{"compound": "surface reaction NH3_ads → NH2_ads + H_ads on Mo(110) with 7.1 × 10¹⁴ cm⁻² of preadsorbed F", "system": "1.12 nm² surface supercell", "method": "r2SCAN+rVV10//rev-vdW-DF2", "remark": "the same calculation in rev-vdW-DF2 missed its lab check on clean surfaces' barriers; the barrier may be too high, as the path starts above the reactants' lowest state; the layer rearranges into a higher form than its reference, and a lower one may exist; any barrier to entering the layer is left out", "apparent activation energy relative to the gas-phase reactant [eV]": -0.27}
{"compound": "the gas-phase dissociative electron attachment e⁻ + TaCl3(OEt) → TaCl2(OEt) + Cl⁻", "method": "B2GP-PLYP-D3(BJ)//ωB97X-D3(BJ)", "remark": "not checked against measurements", "0 K thermochemical limit for the reaction [eV]": 0.82}
{"compound": "free pair of neutral oxygen and osmium atoms", "system": "lowest state found, φ defined by V(r) = (Z_1Z_2e²/4πε_0r)φ(r)", "method": "scalar-relativistic r2SCAN", "remark": "not checked against measurements; lacks spin-orbit coupling, which matters here", "V(r)/[Z₁Z₂e²/(4πε₀r)] at a separation of 0.8 Å": 0.0133, "V(r)/[Z₁Z₂e²/(4πε₀r)] at a separation of 0.9 Å": 0.00823, "V(r)/[Z₁Z₂e²/(4πε₀r)] at a separation of 1 Å": 0.00489, "V(r)/[Z₁Z₂e²/(4πε₀r)] at a separation of 1.1 Å": 0.00264, "V(r)/[Z₁Z₂e²/(4πε₀r)] at a separation of 1.2 Å": 0.00112, "V(r)/[Z₁Z₂e²/(4πε₀r)] at a separation of 1.3 Å": 0.000131}
{"compound": "La-W co-doped m-ZrO2 (P21/c), 6.25 cat% La and 3.12 cat% W", "system": "zero stress, one Zr29La2WO64 special quasirandom structure (SQS)", "method": "r2SCAN+rVV10", "remark": "not checked against measurements", "bulk modulus (Voigt–Reuss–Hill average) [GPa]": 143, "polycrystalline shear modulus in the Hill approximation [GPa]": 84}
{"compound": "clean amorphous InGaZnO4", "system": "Ta atom (in C8H24N4Ta; bonded to 4 N, and to O of the surface) of the adsorbed product of the step Ta(NMe2)5 → Ta(NMe2)4* + NMe2*, surface coverage 0.86 nm⁻²", "method": "r2SCAN ΔSCF on r2SCAN+rVV10 geometries", "remark": "its lab check passed, but had no case like this; one small patch, and a learned potential made the glass; its calibration, in a metal, may not carry over; the product may have lower forms; less sure for a transition metal in a compound", "Ta 4f7/2 core-electron binding energy (CEBE) from the adsorbate-free substrate's vacuum level on a scale anchored to one measured line [eV]": 30.77}
{"compound": "Ru in place of one N atom 0.8 Å below the N-terminated ε-TaN(10-11) surface", "system": "Ru relaxes off the site", "method": "RPBE on rescaled rev-vdW-DF2 geometries", "remark": "the same calculation in rev-vdW-DF2 missed its lab check on pure metals", "substitution energy (Ru taken from solid Ru, N returned to gaseous NH3 minus 3/2 H2) [eV]": 1.32, "solute segregation energy (zero at the corresponding site 4.8 Å deep, negative where this site is more stable) [eV]": -4.75}
{"compound": "substitutional F on the O site in amorphous In-Ga-O (In:Ga = 3:1)", "system": "O site originally coordinated by Ga (1.93 Å) and three In (2.14, 2.16, 2.27 Å), EF at the CBM, referenced to ½F2 and ½O2", "method": "HSE06 (relaxed in HSE06)", "remark": "a learned potential made the glass; not checked against measurements; one site in one model", "defect formation energy E^f[X^q] for q = +1 [eV]": -0.79}
{"compound": "free pair of neutral chlorine and zinc atoms", "system": "most stable electronic state found within the spin-unrestricted approach", "method": "scalar-relativistic ωB97M-V", "remark": "unlike r2SCAN's", "net number of unpaired spins at a separation of 0.45 Å": 1}
{"compound": "an isolated pair of neutral B and Ta atoms", "system": "lowest electronic state found, relative to the separate atoms", "method": "scalar-relativistic MP2", "remark": "not checked against measurements", "interatomic potential at 0.15 Å [eV]": 10708.4, "interatomic potential at 0.2 Å [eV]": 5892.1, "interatomic potential at 0.25 Å [eV]": 3574.6, "interatomic potential at 0.35 Å [eV]": 1579.5, "interatomic potential at 0.4 Å [eV]": 1097.3, "interatomic potential at 0.45 Å [eV]": 779.6}
{"compound": "zinc-blende GaAs", "space_group": "F-43m", "system": "vacancy of As, charge 0, spin 1/2, about Cs symmetry, nucleus: Ga with 3 As at 2.50 to 2.63 Å and 1 Ga at 2.90 Å, 3.59 Å from the atom with the most spin, mean of 2 alike", "method": "DD-PBE0 on HSE06 geometries", "remark": "this charge is never the stable one", "net spin within the atom's Voronoi cell [electrons]": 0.045}
{"compound": "Sc-Ta co-doped Pbcn HfO2 (12.5 cat.% Sc, 12.5 cat.% Ta)", "system": "zero stress, one Hf24Sc4Ta4O64 special quasirandom structure (SQS)", "method": "DFT-r2SCAN", "remark": "not checked against measurements", "shortest pseudocubic lattice parameter [Å]": 4.874, "intermediate pseudocubic lattice constant [Å]": 5.205, "maximum pseudocubic lattice parameter [Å]": 5.730}
{"compound": "monoclinic hafnium dioxide", "space_group": "P2_1/c", "system": "Co_Hf, M_tot = 5 μ_B at q = 0, M_tot = 4 μ_B at q = -1", "method": "DFT-HSE06", "remark": "the same atoms are lower as another defect; from an extrapolated curve; such values missed their lab check", "Franck–Condon shift dFC in charge state 0, from the geometry of charge state -1 [eV]": 1.02, "electron–phonon coupling strength (Huang–Rhys factor) in charge state 0, from the geometry of charge state -1": 31}